hydroxylated α-cristobalite SiO₂(101) with 4.9 single silanols per nm², reaction O-H* + SiMe3(OMe) → O-SiMe2(OMe)* + CH4 (first ligand exchange), lateral cell area of 1.63 nm²
functional: r²SCAN+rVV10
Bader charge of the reacting O atom at the transition state: -1.57 e
Bader charge of the reacting H atom at the transition state: 0.45 e
Bader charge of the reacting Si atom at the transition state: 3.06 e
Bader charge of the reacting C atom at the transition state: -0.65 e